1. clean (0001) facet of Ru, reaction MoCl5 → MoCl5* (between the inhibitors) at a full inhibitor layer of butanal (bound by butanal → C4H7O* + ½ H2; 3.8 per nm²), surface cell area 1.57 nm²: optB88-vdW//r2SCAN+rVV10 (remark: not checked against measurements) reaction energy from the separated reactants to the adsorbed products -1.97 eV
2. *CH3OH + *O → *CH3O + *OH on Mo(111): rev-vdW-DF2 (remark: not checked against measurements) reaction energy with each species adsorbed separately -0.49 eV